Simulation summary

Crystal	Symmetry	System	Method	Remark	Electron work function [eV]
CuSnS2	P4mm	sheet, 3 layers	rev-vdW-DF2	doubtful	5.77